La3Ni4Br (space group R-3m) | r2SCAN | G 12 GPa | Young's modulus E 33 GPa
Ag1 Al1 Ta1 (space group #67) | r2SCAN | G 46 GPa | Young's modulus E 124 GPa
In3 La5 O1 (space group #140) | r2SCAN | G 26 GPa | Young's modulus E 66 GPa
Ag1 Cu1 O2 (space group #12) | r2SCAN+U+rVV10 | G 21 GPa | Young's modulus E 57 GPa
MgZn3TeS3 (space group P3m1) | r2SCAN+rVV10 | G 27 GPa | Young's modulus E 71 GPa
Al3 As5 Ba3 (space group #167) | r2SCAN+rVV10 | G 20 GPa | Young's modulus E 52 GPa
Ru2 V1 Y1 (space group #123) | r2SCAN | G 60 GPa | Young's modulus E 162 GPa
Na2VCl6 (space group R-3) | r2SCAN+rVV10 | G 10 GPa | Young's modulus E 24 GPa
BeAl2C2 (space group I-42d) | r2SCAN | G 158 GPa | Young's modulus E 365 GPa
Ti2CuHg2 (space group I4/mmm) | r2SCAN+rVV10 | G 37 GPa | Young's modulus E 99 GPa
Ga1 Rb1 S5 Zn3 (space group #5) | r2SCAN | G 24 GPa | Young's modulus E 61 GPa
LiSc12(NH)(NH2)5F30 (space group P1) | r2SCAN | G 28 GPa | Young's modulus E 61 GPa